Crystal; Space group; System; Method; Remark; Result
CsCl-type platinum manganese; -; -; DFT (LDA); not the ground state; net magnetic moment 2.17 μB/atom
cubic Pt3PdTi4Si4; P-43m, #215; -; DFT-PBEsol; doubtful; "mean electronic relative permittivity 18.55; long-wavelength refractive index (mean over directions) 4.307"
tetragonal PZT 50/50 (Pb2ZrTiO6); P4/mmm, #123; with the lattice vectors of Ba2ZrTiO6; DFT-PBEsol; -; hole mass (harmonic mean over directions) 0.453 m_e
hexagonal CoAs6Te2; P-62m, #189; -; DFT (LDA); doubtful; density of states at the Fermi level 0.589 states/eV per atom